Simulation summary

W$_2$MoS$_6$ in Cm, #8 was studied in HSE06+D3(BJ), where its formation enthalpy equals -1.04 eV/atom. HgCd$_2$S$_2$Se in R3m, #160 was studied in r2SCAN+D3(BJ)-ATM, where its formation enthalpy equals -0.63 eV/atom. AgPS in Pnma, #62 was studied in SevenNet-0 (machine-learned potential), where its formation enthalpy equals -0.12 eV/atom. Within DFT (LDA), V$_6$Cu$_3$Ag in Amm2, #38 (remark: doubtful: it includes the strain energy of another functional's geometry) is found to have a formation enthalpy of 0.09 eV/atom. Pb$_2$CoZnO$_2$Se$_2$ in P3m1, #156 was studied in DFT-PBEsol (remark: not the ground state), where its formation enthalpy equals -0.70 eV/atom. La$_5$YIn$_2$N$_2$ in I4/mmm, #139 was studied in DFT-PBEsol, where its formation enthalpy equals -0.94 eV/atom. Within DFT (LDA), RuNiCu in P3m1, #156 (remark: doubtful: it includes the strain energy of another functional's geometry) is found to have a formation enthalpy of 0.20 eV/atom. Hf2ZnNi3Al2 in P-4m2 was studied in r2SCAN+rVV10, where its formation enthalpy equals -0.54 eV/atom. Within DFT-PBEsol, La$_4$Pd$_3$PtBi$_4$ in P$\bar{4}$3m, #215 is found to have a formation enthalpy of -1.00 eV/atom. W$_2$Ru$_3$Ag$_3$ in Amm2, #38 was studied in SCAN+rVV10, where its formation enthalpy equals 0.47 eV/atom. Within DFT-HSE06, Zr$_2$PtPdGe$_2$ in P$\bar{6}$m2, #187 (remark: doubtful: it includes the strain energy of another functional's geometry) is found to have a formation enthalpy of -0.93 eV/atom. Within PET-OMAD-S (machine-learned potential), LuInSe$_2$ in Cm, #8 is found to have a formation enthalpy of -1.12 eV/atom.